We ran PET-OMAD-S (machine-learned potential) on a cadmium-for-aluminum substitution in full-Heusler AlAu$_2$Sc (1 in 8) and found that its energy of substitution is 0.3 eV.
We ran HSE06 on AgCo(10$\bar{1}$0) surface [P$\bar{3}$m1] (4.7 Å film) (remark: doubtful: it includes the strain energy of another functional's geometry) and found that its surface energy is 1.0 J m⁻².
We ran PBEsol on a bismuth-for-nickel substitution in beta-MnNi (6.25% Bi) and found that its electronic density of states near the Fermi level (within about 0.4 eV) is 0.851 states/eV per atom, its spin polarization near the Fermi level is -42.45 %, its net spin magnetisation per cell is 66.11 μB and its largest on-site spin moment is 3.416 μB.
We ran RS-DDH on a chromium-for-beryllium substitution in zinc-blende beryllium selenide (1 in 27) (remark: doubtful: differences from other cells or methods may come from unequal k-meshes, smearings or other settings) and found that its calculated largest energy gap near the Fermi level is 1.635 eV and its calculated E$_{LUMO}$ − E$_{HOMO}$ is 1.635 eV. Experiment gives undoped BeSe (F-43m) a band gap of 4.2 eV.
We ran PBEsol+DMFT on Al$_6$Zn$_2$Fe [P$\bar{6}$2m] and found that its long-time d-shell moment in the paramagnet (maximum over sites) is 0.168 μB and its instantaneous d-shell moment (maximum over sites) is 1.615 μB.
We ran SevenNet-0 (machine-learned potential) on a rubidium-for-barium substitution in Al$_2$PdPtBa [Cmme] (1 in 6) and found that its energy of substitution is 1.7 eV.
When a neutral gold-on-cesium antisite in AuRbCsP [Amm2] (32-atom cell, from the pure elements) is calculated with HSE06 (remark: doubtful: it includes the strain energy of another functional's geometry), the defect formation enthalpy ΔH$_f$ is 0.3 eV.
When the (001) surface of ScGa2AlO6 [C2/c] (5.2 Å film) is calculated with HISS (remark: doubtful: it includes the strain energy of another functional's geometry), the surface energy is 1.3 J m⁻².
When AlTi$_2$C(11$\bar{2}$0) surface [R3m] (9.1 Å film) is calculated with HISS (remark: doubtful: it includes the strain energy of another functional's geometry), the surface energy is 2.7 J m⁻².
When InAgTi(11$\bar{2}$0) surface [P6$_3$/mmc] (4.6 Å film) is calculated with r2SCAN, the electronic density of states near the Fermi level (within about 0.2 eV) is 1.008 states/eV per atom.
We ran HSE06 on a neutral hafnium vacancy in ordered Hf$_{0.5}$Zr$_{1.5}$N [P$\bar{3}$m1] (36-atom cell, from the pure elements) (remark: doubtful: it includes the strain energy of another functional's geometry) and found that its defect formation enthalpy ΔH$_f$ is 3.8 eV.
When CuSrBaGe(11$\bar{2}$0) surface [R3m] (4.3 Å film) is calculated with HSE06 (remark: doubtful: it includes the strain energy of another functional's geometry), the surface energy is 0.5 J m⁻².